Calculated properties

* GeTe in P213: r2SCAN, on the structure from r2SCAN+rVV10 high-frequency dielectric constant calculated with r2SCAN 39.33 [lab value: GeTe (R3m): electronic permittivity = 36 (295 K)]